| formula | space group | case | theory | remark | electron work function [eV] |
|---|---|---|---|---|---|
| Nb₂Se₆Ti | #12 | atomically thin sheet, 2L | r2SCAN+rVV10 | - | 5.21 |
| CoRh₂W | - | thin film exposing the (100) face, ~8 Å slab cut parallel to the {0001} planes of the hexagonal parent structure | HISS | doubtful | 5.05 |
| CeCu₂Si₂ | #139 | (100) slab, 8.1 Å thin film | r2SCAN+D4 | - | 3.91 |
| CaLa₂Pd | - | thin film exposing the (100) face, ~11 Å thick, indexed on the ordered crystal's axes | HSE06 hybrid DFT | doubtful: this k-mesh is coarse for a metal | 2.72 |
| NiSn | - | thin film exposing the (11-20) face, about 14 Å thick, with aluminum in place of the outermost tin | r2SCAN meta-GGA | - | 4.26 |
| V3Cr4 | R3m | (11-20) surface, 4.0 Å film | HSE06 hybrid DFT | - | 4.64 |
| BeSb₂Sn | - | thin film exposing the (110) face, approximately 11 Å thick, indexed in the ordered unit cell, with As on the outermost Sb sites | GGA-PBEsol | - | 4.70 |
| CrHfSi | #62 | (010) slab, 6.8 Å thin film | r2SCAN+rVV10 | - | 4.14 |